{"compound": "triclinic C5H11CuN3O3", "space_group": "P-1, No. 2", "method": "r2SCAN+rVV10", "mean net atomic charge of Cu from Bader analysis [e]": 1.15, "mean net atomic charge of C from Bader analysis [e]": 1.03, "mean net atomic charge of O from Bader analysis [e]": -1.16, "mean net atomic charge of N from Bader analysis [e]": -1.30, "mean net atomic charge of H from Bader analysis [e]": 0.10}
{"compound": "TiPtAuAl", "space_group": "F-43m", "method": "r2SCAN", "partial DOS of Ti 3d states at EF per eV and Ti atom": 1.37, "partial DOS of Pt 5d states at EF per eV and Pt atom": 0.31, "partial DOS of Au 5d states at EF per eV and Au atom": 0.17, "partial DOS of Al 3p states at EF per eV and Al atom": 0.34}
{"compound": "Ni6SnSb", "space_group": "P4/mmm", "method": "r2SCAN", "Vzz at the Sn nucleus [×10²¹ V/m²]": -0.17, "asymmetry parameter of the electric field gradient at Sn": 0.00, "Vzz at the Sb nucleus [×10²¹ V/m²]": 0.51, "asymmetry parameter of the electric field gradient at Sb": 0.00, "Sb NQCC (absolute value) [MHz]": 6.66, "position of the highest-frequency peak in the antimony NQR spectrum [MHz]": 2.00}
{"compound": "rhombohedral PtTe2", "space_group": "R-3m, No. 166", "method": "r2SCAN+rVV10", "optical absorption per unit volume of a small spherical particle in water between 400 and 700 nm [μm²/μm³]": 14, "optical absorption per unit volume of a small spherical particle in water between 700 and 1350 nm [μm²/μm³]": 4.2}
{"compound": "NaZnSiO3(OH)", "space_group": "P212121", "method": "r2SCAN", "stiffness coefficient c44 [GPa]": 32.4, "stiffness coefficient c55 [GPa]": 35.7, "stiffness coefficient c66 [GPa]": 26.6}
{"compound": "tetragonal ScPd15Cu4", "space_group": "P4/mmm, No. 123", "method": "r2SCAN", "mean net atomic charge of Sc from Bader analysis [e]": 1.67, "mean net atomic charge of Pd from Bader analysis [e]": -0.19, "mean net atomic charge of Cu from Bader analysis [e]": 0.31}
{"compound": "Pt4Ag3", "space_group": "Cm", "method": "r2SCAN", "optical absorption per unit volume of a small spherical particle in water between 400 and 700 nm [μm²/μm³]": 15, "optical absorption per unit volume of a small spherical particle in water between 700 and 1350 nm [μm²/μm³]": 3.1}
{"compound": "C14H17NO2", "space_group": "P21", "method": "r2SCAN+rVV10", "electron effective mass m* [m0]": 13.00}
{"compound": "tetragonal ScHfCuZn", "space_group": "P4mm, No. 99", "method": "r2SCAN", "mean Bader atomic volume of scandium [Å^3]": 11.8, "mean Bader atomic volume of hafnium [Å^3]": 16.1, "mean Bader atomic volume of copper [Å^3]": 20.5, "mean Bader atomic volume of zinc [Å^3]": 21.5}
{"compound": "Ba2NF", "space_group": "I41/amd", "method": "r2SCAN", "energy above the hull (EAH) [meV atom⁻¹]": 42, "cohesive energy per atom [eV per atom]": 4.36, "mass density [g/cc]": 5.52}
{"compound": "monoclinic Sr5Ni2Zn5", "space_group": "C2/m, No. 12", "method": "r2SCAN", "optical absorption per unit volume of a small spherical particle in water between 400 and 700 nm [μm²/μm³]": 28, "optical absorption per unit volume of a small spherical particle in water between 700 and 1350 nm [μm²/μm³]": 6.8}
{"compound": "tetragonal ErNi2Ge2", "space_group": "I4/mmm, No. 139", "method": "r2SCAN", "optical absorption per unit volume of a small spherical particle in water between 400 and 700 nm [μm²/μm³]": 20, "optical absorption per unit volume of a small spherical particle in water between 700 and 1350 nm [μm²/μm³]": 8.0}